DFT results

| compound | case | theory | remark | binding energy (positive if bound) relative to interstitial H 7.9 Å into the Si (Fermi level at the VBM of Si) [eV] | binding energy (positive if bound) relative to interstitial H 7.9 Å into the Si (Fermi level at mid-gap of Si) [eV] | binding energy (positive if bound) relative to interstitial H 7.9 Å into the Si (Fermi level at the CBM of Si) [eV] |
|---|---|---|---|---|---|---|
| Si dangling bond (Si_3≡Si•) with added H near the HfO₂/Si(001) interface | 0.7 Å into the Si from interface 2, the lower (001) face of Si against HfO2 | HSE06 | one site in one model; a lower structure may be missing; this method missed its lab check | 1.99 | 2.04 | 1.40 |
| a Si dangling bond (backed by three Si) with added H near the interface of Al2O3 on Si(001) | 0.9 Å into the Si from interface 1, the upper (001) face of Si against Al2O3 | HSE06 | one site in one model; a lower structure may be missing; this method missed its lab check | 1.73 | 2.34 | 1.68 |